- aqueous [Ru(C4H4NO2)(H2O)5]²⁺, octahedral, doublet, ligand bound by 1 amide N; ligand, in any protonation state: succinimidate: B3LYP-D4/C-PCM with no outer waters O-H bond length of the most positive H 0.974 Å, zero-point energy 550.4 kJ/mol, coordination number of Ru 6
- NH2/NH-terminated amorphous Si3N4 (4.3 NH2/nm², 4.3 NH/nm²), (cyclopentadienyl)tris(dimethylamido)hafnium adsorbed on a full inhibitor layer of acetic acid (bound by AcOH + NH2* → C2H3O2* + NH3; 4.3 per nm²), simulation cell cross-section 1.16 nm²: rev-vdW-DF2//r²SCAN+rVV10 (remark: not checked against measurements; one patch of a glass that a learned potential made; the slab has a lower form) molecular adsorption energy (negative if bound) -0.77 eV
- SiH3(NEt2) adsorbed on amorphous SiO2 with 4.1 OH per nm², coverage 0.69 per nm², intact: HSE06-D3//r²SCAN+rVV10 (remark: the same calculation in r2SCAN+rVV10 missed its lab check; one small patch, and a learned potential made the glass; the surface is metastable, as it has a lower form) adsorption energy (negative if bound) -0.98 eV
- Al2O3 glass, one He atom, solute at rest in its lowest-energy site in one amorphous cell, centred 2.54 Å from the nearest atom of the solute-free host, minimum solute–host separation r(He–O) = 2.58 Å: r²SCAN+rVV10 (remark: a learned potential made the glass) harmonic wavenumber of the guest with the glass held still (highest mode) 320 cm-1, harmonic wavenumber of the guest with the glass held still (2nd highest mode) 250 cm-1, harmonic wavenumber of the guest with the glass held still (3rd highest mode) 200 cm-1
- bare RuAl(110) surface, intact adsorbed TiI4, surface coverage 1.00 nm⁻²: r²SCAN on r²SCAN+rVV10 geometries (remark: partly dissociated, with a bond stretched by over 18%; at best metastable, as a reacted form is lower) work function with the adsorbate 4.30 eV
- a shorted capacitor of tetragonal (P4mm) KNbO3 (001) between SrO-ended SrRuO3(001) electrodes, 17 cation planes thick, ending in NbO2, cubic perovskite SrRuO3 strained to fit the film, abrupt single-domain model, at the interface that the polarization points toward: r²SCAN+rVV10 (remark: not checked against measurements) areal density of contacts from the film's Nb to the electrode's Sr 25.4 per nm², shortest length of contacts from the film's Nb to the electrode's Sr 3.54 Å, mean length of contacts from the film's Nb to the electrode's Sr 3.54 Å, areal density of contacts from the film's K to the electrode's Sr 6.3 per nm², shortest length of contacts from the film's K to the electrode's Sr 4.18 Å, mean length of contacts from the film's K to the electrode's Sr 4.18 Å
- Rh in Fm-3m, B migration by the interstitial mechanism, path: the lowest for long-range travel: DFT-r2SCAN (remark: the same calculation in PBEsol missed its lab check) lowest principal value of the saddle's elastic dipole less the ground state's orientation average (positive if it expands the crystal) -1.0 eV, middle principal value of the saddle's elastic dipole less the ground state's orientation average (positive if it expands the crystal) 8.9 eV, highest principal value of the saddle's elastic dipole less the ground state's orientation average (positive if it expands the crystal) 8.9 eV
- gas-phase reaction SeH(SMe) → Se + MeSH: transition-state theory on ωB97M-V//PBE0-D3(BJ) (remark: not checked against measurements; the saddle lies below the separated products; the products need a change of spin) log10 of the high-pressure rate constant in s⁻¹ (200 °C) -3.7, log10 of the high-pressure rate constant in s⁻¹ (300 °C) -0.5, log10 of the high-pressure rate constant in s⁻¹ (400 °C) 1.5